## Ge in Si(001) at +1% strain under Sb at Δμ = −0.06 eV
r²SCAN results
surface energy: 0.345 J/m²
clearing potential: -1.10 eV
distance to a phase boundary: 1 eV
segregation energy: -0.0493 eV